Simulation summary

Calculations on Ru5Ni6Co [Immm] with PET-OMat-S (machine-learned potential) yield a bulk modulus K of 223 GPa.